Computed values

When AlI adsorbed on (110)-oriented, Al/Ni-terminated NiAl after prior adsorption of 3.2 I atoms per nm² (supercell area of 0.94 nm²) is calculated with rev-vdW-DF2, the net Bader charge on the adsorbate is 0.65 e, the work function change on adsorption is 0.23 eV and the highest harmonic wavenumber of the adsorbate is 434 cm-1.

When NH$_{3}$(ads) on CO-precovered Mo(110) with a CO areal density of 7.1 × 10^14 cm⁻² (supercell area of 1.12 nm²) is calculated with rev-vdW-DF2, the net Bader charge on the adsorbate is 0.14 e, the work function change on adsorption is -0.76 eV and the highest harmonic wavenumber of the adsorbate is 3421 cm-1.

When RuCpEt(CO)2 adsorbed on bare RuO2(110) (molecular adsorption, coverage 0.85 nm⁻²) is calculated with r²SCAN+rVV10 (remark: the slab's magnetism is unchecked; the slab's magnetism is probably much exaggerated), the net Bader charge on the adsorbate is 0.19 e, the work function change on adsorption is -1.38 eV and the magnitude of the adsorbate's Hirshfeld spin moment is 0.00 μB.

When Mo(HN(CH3)2)(N(CH3)2)(NH2) adsorbed on Mo/N-terminated β-Mo2N(001) is calculated with rev-vdW-DF2, the net Bader charge on the adsorbate is -0.24 e, the work function change on adsorption (one adsorbate per 1.08 nm²) is -1.50 eV and the highest harmonic wavenumber of the adsorbate is 3385 cm-1.

We ran rev-vdW-DF2 on CHCHC(CHC)CHC adsorbed on the Ni(111) surface and found that its net Bader charge on the adsorbate is -1.26 e, its work function change on adsorption (one adsorbate per 0.85 nm²) is -0.82 eV and its highest harmonic wavenumber of the adsorbate is 3037 cm-1.

When CH2NH2 adsorbed on Ru(10-15) is calculated with rev-vdW-DF2, the net Bader charge on the adsorbate is -0.09 e, the work function change on adsorption (one adsorbate per 1.35 nm²) is -0.54 eV and the highest harmonic wavenumber of the adsorbate is 3402 cm-1.

We ran rev-vdW-DF2 on atomic hydrogen adsorbed on rhodium (111) with hydrogen preadsorbed at 7.6 atoms/nm² (supercell area of 1.57 nm²) and found that its net Bader charge on the adsorbate is -0.15 e, its work function change on adsorption is -0.01 eV and its highest harmonic wavenumber of the adsorbate is 1128 cm-1.

We ran r²SCAN+rVV10 on NiCp2 adsorbed on bare NiSi(010), in the setting Pnma, whose b is the shortest axis (molecular adsorption, coverage 0.89 nm⁻²) (remark: partly dissociated, with a bond stretched by over 18%; the thin slab distorts; the surface is metastable, as it has a lower form) and found that its net Bader charge on the adsorbate is -1.20 e, its work function change on adsorption is -0.57 eV and its magnitude of the adsorbate's Hirshfeld spin moment is 0.00 μB.

When CFCO adsorbed on the Cu(111) surface is calculated with rev-vdW-DF2, the net Bader charge on the adsorbate is -0.82 e, the work function change on adsorption (one adsorbate per 0.9 nm²) is 0.60 eV and the highest harmonic wavenumber of the adsorbate is 1577 cm-1.

We ran r²SCAN+rVV10 on H$_{2}$S(ads) on clean Au(111) (molecular adsorption, coverage 0.86 nm⁻²) (remark: the real surface's reconstruction is left out) and found that its net Bader charge on the adsorbate is 0.18 e and its work function change on adsorption is -0.56 eV.

We ran r²SCAN+rVV10 on hexafluorobutadiene adsorbed on amorphous Al2O3 with 7.2 OH per nm² (molecular adsorption, coverage 0.90 nm⁻²) (remark: one small patch, and a learned potential made the glass; the surface is metastable, as it has a lower form) and found that its net Bader charge on the adsorbate is -0.06 e and its vacuum level shift on adsorption is 0.17 eV.

When AlMe2Cl adsorbed on amorphous Si3N4 with 4.3 NH2 and 4.3 NH per nm² (molecular adsorption, coverage 0.86 nm⁻²) is calculated with r²SCAN+rVV10 (remark: one small patch, and a learned potential made the glass; the surface is metastable, as it has a lower form), the net Bader charge on the adsorbate is -0.01 e and the vacuum level shift on adsorption is 1.11 eV.

We ran r²SCAN+rVV10 on RuCp2 adsorbed on Si(100)-(2×1), with one NH2 and one H on each dimer, and every NH2 on the same side of the row (molecular adsorption, coverage 0.85 nm⁻²) and found that its net Bader charge on the adsorbate is 0.03 e and its vacuum level shift on adsorption is -0.50 eV.

We ran r²SCAN+rVV10 on dicobalt hexacarbonyl tert-butylacetylene adsorbed on 4H-SiC(0001), with one H on each top Si atom (molecular adsorption, coverage 0.64 nm⁻²) and found that its net Bader charge on the adsorbate is -0.04 e and its vacuum level shift on adsorption is 0.19 eV.

When CF$_{2}$ adsorbate on the (010) face of fluorinated β-Ga$_{2}$O$_{3}$, 2.9 terminal F/nm² and 8.7 bridging F/nm² (molecular adsorption, coverage 0.73 nm⁻²) is calculated with r²SCAN+rVV10 (remark: the surface is metastable, as it has a lower form; a bond of the surface opens), the net Bader charge on the adsorbate is 0.15 e and the vacuum level shift on adsorption is -0.19 eV.

When SiF$_{2}$I on Si-terminated CoSi$_{2}$(111) is calculated with rev-vdW-DF2, the net Bader charge on the adsorbate is -0.14 e, the work function change on adsorption (one adsorbate per 1.12 nm²) is 0.50 eV and the highest harmonic wavenumber of the adsorbate is 828 cm-1.